Calculated properties

Ti2MoMn3, film with its surfaces parallel to the (110) planes, ~8 Å thick, outermost Mn replaced by Fe by DFT (PBEsol) → mean distance to the nearest neighbour 2.453 Å, height between the outermost atoms 6.291 Å, distance from a replaced site to the nearest atom of the rest of the film 2.387 Å
Nb2PdAl3 (10-10) surface (P63/mmc, no. 194), film thickness 9.0 Å by DFT (r2SCAN) → mean distance to the nearest neighbour 2.601 Å, distance between the film's outermost nuclei 7.766 Å, shortest distance between two atoms 2.429 Å